At the SG4 level, Pb$_{2}$CdSnSe$_{4}$ [R3m, rhombohedral] shows a calculated direct gap E$_{g}$,dir of 0.203 eV.
According to PBEsol, SnGeTe3 [Ima2] has an average DOS within approximately ±0.2 eV of the Fermi level of 0.400 states/eV per atom, a modulus of rigidity (Hill average) of 14.99 GPa, a VRH Young's modulus of 38.55 GPa, a Poisson's ratio (Voigt–Reuss–Hill average) of 0.286, a longitudinal sound velocity v$_{l}$ (polycrystalline) of 2.850 km s⁻¹ and a polycrystalline shear wave velocity of 1.560 km s⁻¹.
At the LDA level, $\mathrm{Vac_{Al}}^{0}$ in ZnGa$_{8}$Al$_{2}$ [P4/mmm, tetragonal] (pure-element reservoirs, 33-atom supercell) (remark: doubtful: it includes the strain energy of another functional's geometry) shows a ΔE$_{f}$ of 0.1 eV.
According to HSE06, $\mathrm{Ru_{Mg}}$ (site 1 of 2) in Mg$_{2}$SiO$_{4}$ [P$\bar{3}$m1, trigonal] (sublattice concentration 1/8) has a unit-cell parameter a of 5.944 angstrom, a lattice parameter c of 4.772 angstrom, a mean dopant-site bond length (CN = 6) of 2.216 angstrom and a lattice volume change on a per-atom basis of -0.145 %.
At the r2SCAN+D4+SOC level, ordered ZnS$_{0.25}$Se$_{0.75}$ [Cm, monoclinic] (remark: doubtful: it includes the strain energy of another functional's geometry) shows a formation energy per atom of -0.9 eV atom⁻¹.
At the LDA level, $\mathrm{Y_{La}}$ (next to 2 Si and 4 Te) in La$_{5}$SiTe$_{4}$ [I4/m, tetragonal] (sublattice concentration 1/20) shows an average DOS within approximately ±0.4 eV of the Fermi level of 0.497 states/eV per atom.
According to MS-PBEl, $\mathrm{Ga_{As}}$ in Ni$_{2}$As [Fm$\bar{3}$m, cubic] (Ga doping level: 12.5%) has an average DOS within approximately ±0.4 eV of the Fermi level of 0.780 states/eV per atom.
According to PBEsol, $\mathrm{Cu_{Rh}}$ in Mg$_{3}$Rh$_{2}$PdIn$_{3}$ [P$\bar{6}$2m, hexagonal] (sublattice concentration 1/6) has an energy of substitution of 1.0 eV.